SnAl₂ in No. 71 was studied in PET-MAD-S 1.6 (machine-learned potential), where its bulk modulus K equals 63 GPa.

Cu₂InScO₄ in No. 12 (fixed Cu₂InAlO₄ cell) was studied in GGA-PBE (remark: doubtful), where its harmonic mean of the directional hole effective masses equals 4.188 mₑ.

Within MACE-MPA-0+D3(BJ) (machine-learned potential), In₅Ga₃Se₈ in No. 156 is found to have a formation enthalpy of -0.52 eV per atom.

cubic perovskite calcium hafnate in No. 221 was studied in GGA-PBE, where its lattice constant a equals 4.121 Å, its ρ equals 6.327 g/cm^3, its average nearest-neighbour interatomic distance equals 2.231 Å, its minimum first-shell distance around Ca equals 2.914 Å and its maximum first-shell bond length around calcium equals 2.914 Å.

Within MACE-MPA-0 (machine-learned potential), tetragonal Nb₄N₃ ((001) plane strained biaxially by +3%, remaining dimensions unchanged) is found to have an E_strain of 43.59 meV atom⁻¹ and an average in-plane normal stress (+ tensile, − compressive) of 17.49 GPa.

Within DFT-LDA, Ta₄GeC₃ in No. 215 ([001] axis strained uniaxially by +1.5%) is found to have a DOS near EF (about ±0.2 eV) of 0.364 states/eV per atom, an E_strain of 1.611 meV atom⁻¹ and a uniaxial stress σ (positive in tension) of 2.284 GPa.

Within PET-OMAD-S (machine-learned potential), HfZr₅N₆ in No. 12 is found to have a bulk modulus K of 245 GPa.

WMoS₂Se₂ in No. 187 (biaxially strained by +0.5% in the (0001) plane) was studied in PBE+D3(BJ) (remark: doubtful), where its ⟨ε∞⟩ equals 13.09.

1T-HfS2 in P-3m1 (+2% biaxial strain in the (0001) plane, other dimensions held) was studied in HSE06@PBE, where its calculated energy band gap equals 1.91 eV. Experiment gives unstrained HfS2 (P-3m1) a band gap of 1.96 eV.

La₂MgIn₉ in No. 164 (biaxially strained by -1.5% in the (0001) plane) was studied in r²SCAN, where its DOS near EF (about ±0.4 eV) equals 0.437 states/eV per atom, its E_strain equals 4.465 meV atom⁻¹ and its average in-plane normal stress (+ tensile, − compressive) equals -1.895 GPa.

Within MACE-MPA-0 (machine-learned potential), WVO4 in Cmmm (+0.5% biaxial strain in the (010) plane) (remark: doubtful: it relaxed to a cell whose proportions differ from the given one's by over 8%) is found to have an E_strain of 0.792 meV atom⁻¹ and an average in-plane normal stress (+ tensile, − compressive) of 2.164 GPa.

Within SCAN, CsTlBr2 in P-3m1 is found to have a harmonic mean of the directional hole effective masses of 1.566 mₑ.